DFT results

Au_Zr in BaZrO3 in No. 140 (1-in-8 replacement) was studied in GGA-PBEsol (remark: doubtful), where its net spin magnetic moment per cell equals 0.111 μ_B and its maximum atom-resolved spin moment equals 0.049 μ_B.
Within r2SCAN+D3(BJ), Ag_Mg (site 1 of 4) in Mg9In2Sn in No. 123 (1-in-36 replacement) is found to have a density of states within about 0.4 eV of the Fermi energy of 0.368 states/eV per atom.
Within LDA, Hf2SiGeO8 in I-4m2 is found to have an average volume per atom of 11.0 Å^3/atom.
Within r²SCAN, a neutral Te vacancy in Pd5Te in Cmmm (36-atom cell, Pd-rich) is found to have a defect formation energy of 1.21 eV.